Computed values

* unbroken Al-Sn bond near the interface between amorphous Al2O3 and SnO(001), 0.7 Å into the SnO from interface 1, total charge 0, reaction: Al-Sn + HF → Al-F + H-Sn: r²SCAN+rVV10 + transition-state theory with a kT/h prefactor (remark: one path at one site in one model; may include a change elsewhere in the stack; more than one step, with one saddle converged; the end differs between HSE06 and r2SCAN; not checked against measurements) log10 of the backward rate constant in s⁻¹, including ZPE correction, at 125 °C -7.3, log10 of the backward rate constant in s⁻¹, including ZPE correction, at 400 °C 1.2
* Ge dangling bond back-bonded to three Ge atoms near the GeO2/Ge(001) interface, 1.5 Å into the Ge from interface 2, total charge 0, reaction: Ge• + NH3 → Ge-NH2 + H: r²SCAN + transition-state theory with a kT/h prefactor (remark: one path at one site in one model; the bonds that change differ from those named; the released atom ends up bonded, not free; an end point may not be fully relaxed; may include a change elsewhere in the stack; not checked against measurements) log10 of the backward rate constant in s⁻¹, including ZPE correction, at 125 °C 0.3, log10 of the backward rate constant in s⁻¹, including ZPE correction, at 400 °C 5.7
* Si dangling bond back-bonded to three Si atoms near the Al2O3/Si(001) interface, 0.5 Å into the Si from interface 2, the lower (001) face of Si against Al2O3, total charge 0, reaction: Si-H + H2O → Si-OH + H2: RPBE + transition-state theory with a kT/h prefactor (remark: one path at one site in one model; not checked against measurements) log10 of the backward rate constant in s⁻¹, including ZPE correction, at 125 °C -12.3, log10 of the backward rate constant in s⁻¹, including ZPE correction, at 400 °C -1.8
* unbroken Si–O bond near the interface of nitrided SiO2 on (001) silicon, 0.9 Å into the amorphous SiO2 from interface 1, total charge 0, reaction: among the atoms of Si-O + H2O, a step that breaks O-H and forms Si-O and O-H: r²SCAN+rVV10 + transition-state theory with a kT/h prefactor (remark: one path at one site in one model; a more direct path may be much lower; a higher saddle may be missing; not checked against measurements) log10 of the backward rate constant in s⁻¹, including ZPE correction, at 125 °C 6.6, log10 of the backward rate constant in s⁻¹, including ZPE correction, at 400 °C 9.4
* near-interface As dangling bond back-bonded to one Al, one Ga and one In in Al2O3/As-terminated In0.5Ga0.5As(001), 1.1 Å into the In0.5Ga0.5As from interface 1, the upper As-terminated (001) face of In0.5Ga0.5As against Al2O3, total charge 0, reaction: among the atoms of As-H + HF, a step that breaks As-H, Al-O and F-H and forms As-As, O-Al, O-Al, Al-O, Al-O and H-H: HSE06 + transition-state theory with a kT/h prefactor (remark: one path at one site in one model; a more direct path may be much lower; an end point may not be fully relaxed; may include a change elsewhere in the stack; not checked against measurements) log10 of the backward rate constant in s⁻¹, including ZPE correction, at 125 °C -5.7, log10 of the backward rate constant in s⁻¹, including ZPE correction, at 400 °C 2.1
* threefold-coordinated Si atom with one dangling bond and three O neighbours, near the interface between SiO2 and Si0.5Ge0.5(001) strained to the Si lattice, 3.6 Å into the amorphous SiO2 from interface 2, total charge 0, reaction: Si-H + H′2 → Si-H′ + HH′: r²SCAN+rVV10 + transition-state theory with a kT/h prefactor (remark: one path at one site in one model; an end point may not be fully relaxed; the path dips below its end; the same calculation in HSE06 missed its lab check) log10 of the backward rate constant in s⁻¹, including ZPE correction, at 125 °C -19.7, log10 of the backward rate constant in s⁻¹, including ZPE correction, at 400 °C -6.2
* dangling bond of Si3≡C• type near the SiO2 interface with both polar faces of 4H-SiC (model 2), 0.8 Å into the 4H-SiC from interface 2, the C face, (000-1), of 4H-SiC against SiO2, total charge 0, reaction: C• + H2 → C-H + H: LC-ωPBE + transition-state theory with a kT/h prefactor (remark: one path at one site in one model; the same calculation in HSE06 missed its lab check) log10 of the backward rate constant in s⁻¹, including ZPE correction, at 125 °C 9.8, log10 of the backward rate constant in s⁻¹, including ZPE correction, at 400 °C 11.3
* an In dangling bond (backed by two As and two O) near the interface of Al2O3 on In-terminated InAs(001), 1.0 Å into the InAs from interface 1, the upper cation-terminated (001) face of InAs against Al2O3, total charge 0, reaction: In• + HF → In-F + H: RPBE + transition-state theory with a kT/h prefactor (remark: one path at one site in one model; the released atom ends up bonded, not free; an end point may not be fully relaxed; may include a change elsewhere in the stack; a carrier stays in the bands, so the reacting atoms have another charge; not checked against measurements) log10 of the backward rate constant in s⁻¹, including ZPE correction, at 125 °C 10.0, log10 of the backward rate constant in s⁻¹, including ZPE correction, at 400 °C 11.4